Simulation summary

We ran r²SCAN+rVV10 on Al1 In2 N3 in Cmc2_1 and found that its electron mass in the lightest direction is 0.16 mₑ, its electron mass in the heaviest direction is 0.17 mₑ, its electrons' distance to the next band at their edge is 2.74 eV, its electrons' least distance to the next band, among the states near their edge is 2.65 eV, its distance from the electrons' edge to the other spin's is 0.00 eV and its hole mass in the lightest direction is 1.55 mₑ.